amorphous InGaZnO4 of low density (5.53 g/cm³), Ga atom (bonded to 4 O; 3.33 Å from the defect) at an O vacancy holding one H (charge -1; as H on metal; the missing O was bonded to 1 In and 2 Zn; nearest metals Zn at 1.2 Å, In at 1.9 Å, Zn at 2.1 Å, Ga at 3.1 Å and Zn at 3.7 Å) by DFT (r2SCAN) (remark: such values missed their lab check; a learned potential made the glass; metals trap two of the electrons, and in HSE06 such forms are almost never as stable as charge +1; includes a lasting rearrangement of the glass; the sign means little, as η is near 1) -> ⁷¹Ga NMR quadrupolar coupling parameter C_Q -13.3 MHz, electric field gradient asymmetry parameter 0.99